Calculated properties

bare rutile TiO2(110), ordered monolayer of the carboxylic acid C12H24O2 (R-COOH → RCOO* + H*, R = undecyl, H* on a surface anion), 3.49 molecules per nm², 2 per cell
functional: rev-vdW-DF2
remark: sensitive to the slab's thickness
number of tail bonds in the gauche conformation: 0 per cell
mean number of surface anchoring bonds: 1.5 per molecule
mean bond length between adsorbate O and surface Ti: 2.07 Å

bare Co(0001), ordered monolayer of the thiol C11H22S (R-SH → RS* + ½ H2, R = undec-10-enyl), 3.81 molecules per nm², 1 per cell
functional: rev-vdW-DF2
number of tail bonds in the gauche conformation: 0 per cell
mean number of surface anchoring bonds: 3 per molecule
mean bond length between adsorbate S and surface Co: 2.22 Å